Calculated properties

- Ni3O6Tl(010) slab (space group No. 12), 12.7 Å film: DFT (PBEsol) N(E) within ~0.2 eV of EF 0.439 states/eV per atom, spin polarisation in the vicinity of the Fermi level -33.03 %, largest atomic spin magnetic moment 0.578 μB
- Hg4Mg8Te7SSe4 (space group P3m1): DFT (r2SCAN) conduction-band effective mass 0.09 m0
- AgPdSc (space group No. 63): DFT (PBEsol) (remark: without LO-TO splitting) maximum zone-center phonon frequency (no LO-TO splitting) 247 cm⁻¹
- Bi2CsRbSn2 (space group No. 8): vdW-DF (remark: doubtful: it includes the strain energy of another functional's geometry) ΔH_mix relative to CsSnBi (P63mc) and RbSnBi (P63mc) 1.566 meV/atom
- AlGaIn2Sb4 (space group No. 115), Tl_In (site 2 of 3), 1 in 8: r²SCAN+D3(BJ) substitutional energy 0.7 eV
- B20 GaPd(001) slab, 12.2 Å film: DFT (r2SCAN) work function Φ 4.5 eV
- AsHfSbZr (space group No. 186), neutral v_Sb, 32-atom cell: BEEF-vdW N(E) within ~0.4 eV of EF 0.418 states/eV per atom
- matlockite-type gadolinium oxychloride, Se_Cl, 1 in 8: DFT (r2SCAN) substitutional energy 3.2 eV
- VRuIr6 (space group P4/mmm), neutral Ir-on-Ru antisite, 32-atom cell, from the pure elements: DFT (r2SCAN) formation enthalpy 0.1 eV
- F6InMnV (space group No. 149), neutral vanadium interstitial, 27-atom cell: DFT (r2SCAN) total magnetization of the cell 26 μB, largest atomic spin magnetic moment 4.376 μB
- AgInSc4Zn2 (space group No. 166), Ga_Zn, 1 in 8: HSE12s N(E) within ~0.4 eV of EF 0.543 states/eV per atom
- SSe5Sn5(100) slab (space group No. 12), 18.3 Å film: DFT (r2SCAN) surface energy σ 0.5 J/m²
- kullerudite (nickel diselenide), (100) surface plane, 7.3 Å film: hybrid DFT (HSE06) computed energy gap 0.0 eV
- americium oxychloride (space group No. 129), Br_Cl, 1 in 8: DFT (PBEsol) total magnetization of the cell 48 μB, largest atomic spin magnetic moment 5.342 μB
- K3Sb2(110) slab (space group No. 15), 6.4 Å film: DFT (PBEsol) IP 1.7 eV
- Ag2Cu(110) slab (space group No. 129), 8.0 Å film: DFT (r2SCAN) work function Φ 4.4 eV
- Ru6SbTi5 (space group No. 71): DFT (r2SCAN) unit cell dimension a 4.359 angstrom, b-axis lattice constant 6.168 angstrom, length of lattice vector c 13.11 angstrom, ρ 9.113 g/cm^3, mean NN distance 2.647 angstrom, shortest nearest-neighbor distance 2.637 angstrom
- CuInSe3Sr (space group No. 11): GLLB-SC computed direct gap Eg,dir 1.277 eV
- Bi2O5Sr2 (space group No. 62), Sb_Bi (site 1 of 2), 1 in 8: SG4 computed largest energy gap near the Fermi level 2.093 eV, computed HOMO-LUMO energy gap ΔEHL 2.093 eV
- In3Pd2Sc3 (space group No. 189): hybrid DFT (HSE06) N(E) within ~0.4 eV of EF 0.467 states/eV per atom
- MoPd3Pt3(0001) slab (space group No. 176), 11.2 Å film: r²SCAN+rVV10 work function Φ 5.2 eV
- Th3P4-type As4Np3, Sb_As, 1 in 16: DFT (PBEsol) N(E) within ~0.4 eV of EF 2.489 states/eV per atom, spin polarisation in the vicinity of the Fermi level 85.48 %, total magnetization of the cell 37.04 μB, largest atomic spin magnetic moment 3.005 μB
- NbSbZr (space group No. 62): DFT (PBEsol) N(E) within ~0.4 eV of EF 0.497 states/eV per atom, G_VRH 68.07 GPa, VRH-averaged elastic modulus E 177.0 GPa, Poisson's ratio (Voigt–Reuss–Hill average) 0.300, vL (polycrystal) 5.354 km s⁻¹, transverse elastic wave velocity in the polycrystal 2.862 km s⁻¹
- Tl2InWO3F3 (space group R3): DFT (r2SCAN) ΔEf -2.0 eV/atom
- Ba2SrPd4Sn3 (space group P-4m2), neutral Sn vacancy (5-fold site), 30-atom cell, from the pure elements: SG4 (remark: doubtful: it includes the strain energy of another functional's geometry) formation enthalpy 2.8 eV
- CuNbO3 (space group No. 2): DSH computed largest energy gap near the Fermi level 2.950 eV, computed HOMO-LUMO energy gap ΔEHL 2.950 eV [measured: CuNbO3 (phase not stated): band gap = 2.0 eV (approximate)]
- CoIrRu2 (space group No. 187): DFT (PBEsol) ΔEf 0.1 eV/atom
- Cd2S6SeZn5 (space group No. 160), neutral v_Zn (site 2 of 5), 42-atom cell: DFT (LDA) (remark: doubtful: the moment doesn't fit the electron count, so bands are partly filled on this k-mesh) total magnetization of the cell 1.177 μB, largest atomic spin magnetic moment 0.280 μB
- Mo5NbTa2 (space group No. 139), Hf_Nb, 1 in 4: DFT (r2SCAN) N(E) within ~0.4 eV of EF 0.592 states/eV per atom
- CNNbTa (space group No. 186), neutral v_C, 32-atom cell: DFT (r2SCAN) N(E) within ~0.4 eV of EF 0.311 states/eV per atom
- Sr2PdNiAs4 (space group Pm), Cd substituting for Pd, 1 in 4: DFT (PBEsol) unit cell dimension a 4.394 angstrom, b-axis lattice constant 4.575 angstrom, length of lattice vector c 8.575 angstrom, average of the 5 shortest interatomic distances from the doping site 2.670 angstrom, relative change in mean atomic volume 1.721 %
- Ag4Bi3Li2Rb6Sb (space group No. 8): DFT (PBEsol) (remark: doubtful: the cell and its end members may not have kept one structure) ΔH_mix relative to Rb3LiAg2Bi2 (Pm) and Rb3LiAg2Sb2 (Pm) -0.432 meV/atom